Simulation summary

formula, symmetry, case, functional, result
SrBrI, C2/m, -, BEEF-vdW, volume 45.8 Å³ per atom
Nb3AlC, Pm-3m, -, PET-OMat-S (machine-learned potential), volume 16.0 Å³ per atom
trigonal Pb₃Zr₂SnO₉, "P3m1, no. 156", -, DFT (PBEsol), mean electron mass 0.36 electron masses
Ca2IrNi, R3m, on the lattice of Sr2IrNi, r²SCAN+D3(BJ), mean distance to the nearest neighbour 2.699 Å; mean distance from the Ca site to its 6 nearest neighbours 2.998 Å
tetragonal MgCu₂SiTe₄, "I4̄2m, no. 121", -, r2SCAN meta-GGA, energy of formation -0.34 eV per atom
orthorhombic CaMgSi₃, "Pmn2₁, no. 31", -, PET-MAD-S 1.6 (machine-learned potential), lowest optical phonon at the zone centre (negative if imaginary) 68.30 cm⁻¹
hexagonal BaCdSe₂, "P6₃/mmc, no. 194", -, MACE-MPA-0 (machine-learned potential), bulk modulus 44 GPa
rhombohedral Sn₅SSe₃Te, "R3m, no. 160", -, SG4, volume 26.3 Å³ per atom
monoclinic CdHgZn₂Te₄, "Cm, no. 8", +2% [100] uniaxial strain, PET-OMat-S (machine-learned potential), volume 33.2 Å³ per atom
orthorhombic CaAlSi, "Cmcm, no. 63", -, PET-OMat-S (machine-learned potential), bulk modulus 61 GPa
tetragonal SnHg₄Se₅, "I4̄, no. 82", -, DFT (PBEsol), bulk modulus 45 GPa
orthorhombic MgAgAsO₄, "Cmcm, no. 63", -, MN12-SX, theoretical band gap 2.87 eV
hexagonal LiBeAs, "P6₃/mmc, no. 194", -, DFT (PBEsol), bulk modulus 51 GPa
W4Mo2C3Si3, P3m1, -, PET-MAD-S 1.6 (machine-learned potential), elastic constant C44 190.3 GPa; Poisson's ratio (Hill average) 0.278; longitudinal speed of sound in a polycrystal 6.093 km/s; transverse speed of sound in a polycrystal 3.381 km/s; elastic Debye temperature 483.2 K
Au2HgSiS4, I-42m, -, HISS+SOC, theoretical band gap 1.13 eV
monoclinic In₄Al₂AsPSb₄, "C2, no. 5", -, DFT (PBEsol), shear modulus (Hill average) 24.60 GPa; Young's modulus (Hill average) 63.62 GPa; highest zone-centre vibration of the computed cell 337.1 cm⁻¹; energy of mixing from In2AlPSb2 and In2AlAsSb2 in the Imm2 structure -0.658 meV/atom; Poisson's ratio (Hill average) 0.293; Vickers hardness (empirical estimate) 3.715 GPa
tetragonal Ti₂CuGe, "P4/mmm, no. 123", (001) plane strained biaxially by -0.5%, optPBE-vdW, volume 15.0 Å³ per atom
tetragonal Ag₂AuAsSe₄, "I4̄, no. 82", -, SevenNet-0 (machine-learned potential), energy of formation -0.09 eV per atom
trigonal Mg₄SiGeO₈, "P3m1, no. 156", -, r²SCAN+D3(BJ), mean electron mass 0.43 electron masses
Cd2OTe, I-42d, -, r2SCAN meta-GGA, lowest optical phonon at the zone centre (negative if imaginary) 42.04 cm⁻¹
monoclinic BaLaCl₅, "C2/c, no. 15", -, evGW@r²SCAN, theoretical band gap 7.69 eV
orthorhombic AgHg₂InTe₂Se₂, "Fmm2, no. 42", -, DFT-LDA, bulk modulus 52 GPa
AuTlBr4, C2/m, -, r²SCAN+rVV10, lowest optical phonon at the zone centre (negative if imaginary) 37.59 cm⁻¹
rhombohedral BaHfP₂, "R3̄m, no. 166", -, DFT-LDA, density of states within about 0.2 eV of the Fermi level 0.198 states/eV per atom; mean Fermi velocity 5.742 10⁵ m/s